Simulation summary

LiTaIrGa (F-43m, #216) | DFT-PBEsol | lowest ω_opt(Γ) (< 0 if imaginary): 170.8 cm⁻¹ | average ε_∞: 20.06 | average κ_L at 300 K: 24.68 W/(m·K) | direction-averaged lattice contribution to the thermal conductivity at 300 K with every element isotopically pure: 25.26 W/(m·K) | static refractive index n(0) averaged over directions: 4.479 | birefringence n_∥ − n_⊥ relative to the optic axis: 0.000
Ga2AlAs2P (Cm) | DFT-r2SCAN | formation energy per atom: -0.5 eV atom⁻¹
ordered Sc0.5Al0.5N (P4/mmm, #123), (001)-plane biaxial strain: -0.8% | DFT-r2SCAN | unit-cell parameter a: 3.025 Å | c-axis length: 4.348 Å | density: 4.171 g/cm^3 | average nearest-neighbor distance ⟨d_NN⟩: 2.139 Å | minimum first-shell distance around N: 2.139 Å | maximum first-shell bond length around nitrogen: 2.174 Å
HfV2CN2 (I4mm, #107) | DFT-PBEsol (remark: without LO-TO splitting) | maximum zone-center phonon frequency (no LO-TO splitting): 710 cm⁻¹